Formula	Symmetry	Case	Theory	Remark	Result
ZrHf₃Mg₃	P6₃/m	-	TM	-	density of states within about 0.4 eV of the Fermi level 0.850 states/eV per atom
Sc₄C₂SbTe	P6̄m2	-	r2SCAN	-	density of states within about 0.4 eV of the Fermi level 0.306 states/eV per atom
Mo₃W₅Ta	P1̄	neutral Mo vacancy defect (Vac_Mo) (site 3 of 4), 36-atom supercell, elemental reference states	HSE06	doubtful: it includes the strain energy of another functional's geometry	formation energy 4.4 eV
A15 Mo3Si	Pm-3n	-	HSE12s	-	density of states within about 0.4 eV of the Fermi level 0.395 states/eV per atom
V₂Mg₂O₇	C2/m	-	r²SCAN+D3(BJ)	doubtful	electron effective mass 2.33 electron masses
GaFe₄Ti₃	P4/mmm	-	SOGGA	doubtful: it includes the strain energy of another functional's geometry	formation energy -0.4 eV per atom
SrZrAs2O8	C2/m	-	SevenNet-l3i5+D3(BJ) (machine-learned potential)	-	shear modulus (Hill average) 32.11 GPa; Young's modulus (Hill average) 79.87 GPa; Poisson's ratio (Hill average) 0.244; longitudinal speed of sound in a polycrystal 4.774 km/s; transverse speed of sound in a polycrystal 2.779 km/s; elastic Debye temperature 370.6 K
CoCsC₄O₄	I4̄	substitutional N impurity at the O site (N_O), 1 out of 16	HSE06	doubtful	calculated widest gap near the Fermi level 2.603 eV
MoW₆Nb	Cmmm	substitutional Hf impurity at the W site (Hf_W) (site 2 of 3), 1 out of 24	PBEsol	-	density of states within about 0.4 eV of the Fermi level 0.437 states/eV per atom
Zn4S2SeTe	P-4m2	-	r²SCAN0	-	calculated widest gap near the Fermi level 2.940 eV; calculated gap between filled and empty levels 2.940 eV
MnP-type WP	Pnma	substitutional B impurity at the P site (B_P), 1 out of 16	HSE06	-	density of states within about 0.4 eV of the Fermi level 0.302 states/eV per atom
AlCuCa	I4/mmm	-	r2SCAN	-	density of states within about 0.4 eV of the Fermi level 0.343 states/eV per atom
FrCuAs	C2/m	(010) surface, 8.3 Å film	r2SCAN	-	work function 3.8 eV
LaSrAsS(112̄0) surface	R3m	film 4.3 angstroms in thickness	N12-SX	doubtful: it includes the strain energy of another functional's geometry	surface energy 0.8 J/m²
Sc₃Te₄(001) surface	C2/m	film 18.8 angstroms in thickness	r2SCAN	-	surface energy 1.0 J/m²
Ru2IrNiAl4	Pmm2	-	mBEEF	-	volume 13 Å³ per atom
AuPt(001) surface	P4/nmm	film 8.1 angstroms in thickness	r2SCAN	-	surface energy 1.2 J/m²
NiCuTi₆	P4/mmm	-	vdW-DF-cx	doubtful: it includes the strain energy of another functional's geometry	energy of mixing from Ti3Cu and Ti3Ni in the P4/mmm structure 12.22 meV/atom
Zn₂Pt₃Mg₃	P6₃/mcm	substitutional Al impurity at the Zn site (Al_Zn), 1 out of 8	PBEsol	-	density of states within about 0.4 eV of the Fermi level 0.374 states/eV per atom
CuS₂	Pa3̄	neutral Cu vacancy defect (Vac_Cu), sulfur-rich, 24 atoms/cell	LDA	doubtful: it includes the strain energy of another functional's geometry	formation energy 0.3 eV
CoAl5	P-3m1	(10-10) surface, 12.1 Å film	HISS	doubtful: it includes the strain energy of another functional's geometry	surface energy 1.0 J/m²
InGa2B2N5	P1	-	MS0	doubtful	hole mass (harmonic mean over directions) 1.181 m_e
TaTe₂	-	substitutional Nb impurity at the Ta site (Nb_Ta) in a sheet, 1 out of 12	HISS	doubtful: the cells may differ in a second way, such as a distortion that only some of them made, so their differences needn't come from the stated change	calculated widest gap near the Fermi level 0.367 eV; calculated gap between filled and empty levels 0.367 eV
SnIn₂Au₄Sb	I4/mmm	substitutional Pb impurity at the Sn site (Pb_Sn), 1 out of 4	PBEsol	-	density of states within about 0.4 eV of the Fermi level 0.401 states/eV per atom